PBEsol predicts that jadeite (NaAlSi₂O₆) has a computed direct band gap of 5.36 eV. HSE06 gives ErS2 (P21/c) (remark: 4f levels left out) a computed direct band gap of 1.93 eV. HSE06 predicts that CuF₃ (R3̄c, no. 167) has a computed direct band gap of 3.81 eV and a volumetric mass density of 4.38 g/cm3. HSE06 gives Rb2PtBr6 (P-3m1) a computed direct band gap of 2.37 eV and a computed E_g^SOC of 2.24 eV. HSE06 gives BaLu2ZnO5 (P4/mbm) a computed direct band gap of 4.08 eV. HSE06 predicts that Li₅TaS₄Cl₂ (Amm2, no. 38) has a computed direct band gap of 3.38 eV, a volumetric mass density of 2.88 g/cm3 and an energy above the lowest-energy combination of other phases of 43 meV atom⁻¹. HSE06 predicts that Cs2SrI4 (I-42d) has a computed direct band gap of 4.42 eV. HSE06 predicts that LuCu₃Se₃ (R3̄, no. 148) has a computed direct band gap of 1.98 eV. PBE predicts that Ba₂TiSnO₆ (P4/mmm, no. 123) has a computed direct band gap of 2.03 eV. HSE06 gives KCa(OH)₃ (R3c, no. 161) a computed direct band gap of 5.29 eV. HSE06 gives Ra₂LaBiO₆ (C2/m, no. 12) a computed direct band gap of 3.90 eV and a volumetric mass density of 8.55 g/cm3. HSE06 gives Ba₃Ho₄O₉ (R32, no. 155) (remark: 4f levels left out) a computed direct band gap of 4.81 eV. HSE06 predicts that LiErS₂ (R3̄m, no. 166) (remark: 4f levels left out) has a computed direct band gap of 3.96 eV. HSE06 gives RuPS (P2₁/c, no. 14) a computed direct band gap of 1.84 eV. Measurements on ZrMo2O8 (C2/c) find a density of 4.771 g/cm³ (monoclinic, powder, X-ray density, X-ray diffraction). r²SCANh predicts that ZrMo2O8 (C2/c) has a computed direct band gap of 4.28 eV, a volumetric mass density of 4.78 g/cm3 and an energy above the lowest-energy combination of other phases of -12 meV atom⁻¹. r²SCAN+U gives UO₂Br₂ (Pnma, no. 62) a computed direct band gap of 1.69 eV. r2SCAN gives Fe₃IrO₆ (Pc, no. 7) a computed direct band gap of 0.64 eV. HSE06 predicts that TlAlF₄ (P4/mmm, no. 123) has a computed direct band gap of 5.53 eV. r²SCAN+rVV10 gives In₂SnTe₄ (I422, no. 97) a computed direct band gap of 0.81 eV. HSE06 gives CuTe2Cl (P21/c) a computed direct band gap of 1.58 eV. HSE06 gives CdAs₂ (I4₁22, no. 98) a computed direct band gap of 1.49 eV. HSE06 gives RbBiF₆ (R3̄, no. 148) a computed direct band gap of 5.40 eV. HSEsol predicts that KMg₂AlS₄ (I4̄2m, no. 121) has a computed direct band gap of 3.98 eV, a volumetric mass density of 2.23 g/cm3 and an energy above the lowest-energy combination of other phases of 109 meV atom⁻¹. HSE06 predicts that LiDyTe2 (P2/m) (remark: 4f levels left out) has a computed direct band gap of 1.86 eV.